Within rev-vdW-DF2, a sheet of NbZrS2Te2 (space group P2/m) (1 layer) (remark: doubtful: the k-mesh, or the interpolation on it, may be too coarse) is found to have a density of states within about 0.2 eV of the Fermi energy of 0.625 states/eV per atom.